First-principles data

perovskite compound NdAlO3, Pnma, fully optimized at zero pressure
functional: PBEsol
remark: not checked against measurements; functionals give different space groups
lowest zone-center optical phonon (20-atom cell, no LO-TO splitting): 33 cm-1
highest zone-center optical phonon (20-atom cell, no LO-TO splitting): 756 cm-1

rock-salt MgO with 2 Be for Mg in 16 formula units, one quasi-random cell, (001) film clamped to the lattice of TiN, space group P1
functional: PBEsol
remark: not checked against measurements
lowest zone-center optical phonon (32-atom cell, no LO-TO splitting): 195 cm-1
highest zone-center optical phonon (32-atom cell, no LO-TO splitting): 846 cm-1

12-formula-unit anatase TiO2 cell containing 2 Al_Ti and 1 oxygen vacancy (V_O), one quasirandom arrangement, vanishing stress tensor, sp. gr. P1
functional: PBEsol
remark: not checked against measurements
lowest zone-center optical phonon (35-atom cell, no LO-TO splitting): 84 cm-1
highest zone-center optical phonon (35-atom cell, no LO-TO splitting): 908 cm-1

(110) SrO/BaO superlattice in the rock-salt structure, alternating 1 and 1 cation layers, stress-free, space group P4mm
functional: PBEsol
remark: not checked against measurements
lowest zone-center optical phonon (8-atom cell, no LO-TO splitting): 82 cm-1
highest zone-center optical phonon (8-atom cell, no LO-TO splitting): 267 cm-1

anatase TiO2 supercell of 8 formula units with 2 Ti replaced by Y and 2 H added interstitially, relaxed to zero stress, lowest-energy configuration sampled, SG P1
functional: PBEsol
remark: not checked against measurements; the anatase cell is partly reconstructed
lowest zone-center optical phonon (26-atom cell, no LO-TO splitting): 44 cm-1
highest zone-center optical phonon (26-atom cell, no LO-TO splitting): 2821 cm-1

perovskite-phase SrHfO3 with Ca occupying 6 of the Sr sites in 8 formula units, single stress-free SQS cell, P21/m
functional: PBEsol
remark: not checked against measurements
lowest zone-center optical phonon (40-atom cell, no LO-TO splitting): 58 cm-1
highest zone-center optical phonon (40-atom cell, no LO-TO splitting): 795 cm-1

perovskite compound SrTiO3, pseudomorphic (110) layer, biaxial strain ε∥ = +1%, Cc
functional: PBEsol
remark: not checked against measurements
lowest zone-center optical phonon (20-atom cell, no LO-TO splitting): 34 cm-1
highest zone-center optical phonon (20-atom cell, no LO-TO splitting): 810 cm-1

rutile TiO2 with 2 Ti replaced by Y and 1 by Mo in a supercell of 8 formula units, lowest-energy atomic arrangement found, Imm2 after optimization at zero stress
functional: PBEsol
remark: not checked against measurements
lowest zone-center optical phonon (24-atom cell, no LO-TO splitting): 48 cm-1
highest zone-center optical phonon (24-atom cell, no LO-TO splitting): 898 cm-1

a (001) superlattice of perovskite SrTiO3 and BaTiO3, 2 and 2 cation planes in turn, stress-free, space group Cm
functional: PBEsol
remark: not checked against measurements; its symmetry isn't settled
lowest zone-center optical phonon (40-atom cell, no LO-TO splitting): 25 cm-1
highest zone-center optical phonon (40-atom cell, no LO-TO splitting): 813 cm-1

(110) MgO/CaO superlattice in the rock-salt structure, 2 and 2 cation planes in turn, stress-free, space group Pmmn
functional: PBEsol
remark: not checked against measurements
lowest zone-center optical phonon (16-atom cell, no LO-TO splitting): 125 cm-1
highest zone-center optical phonon (16-atom cell, no LO-TO splitting): 532 cm-1

rutile phase of GeO2, P42/mnm phase, no external stress
functional: PBEsol
remark: not checked against measurements
lowest zone-center optical phonon (24-atom cell, no LO-TO splitting): 148 cm-1
highest zone-center optical phonon (24-atom cell, no LO-TO splitting): 815 cm-1

perovskite SrTiO3 with 1 Ba for Sr in 4 formula units, (001) film at +3% biaxial strain, space group Pm
functional: PBEsol
remark: not checked against measurements; for one orientation of the dopants
lowest zone-center optical phonon (20-atom cell, no LO-TO splitting): 62 cm-1
highest zone-center optical phonon (20-atom cell, no LO-TO splitting): 798 cm-1

rock-salt MgO supercell with 4 of its 16 Mg atoms replaced by Be, (001) film in coherent epitaxy on TiN, one quasi-random atomic arrangement of symmetry P1
functional: PBEsol
remark: not checked against measurements
lowest zone-center optical phonon (32-atom cell, no LO-TO splitting): 164 cm-1
highest zone-center optical phonon (32-atom cell, no LO-TO splitting): 944 cm-1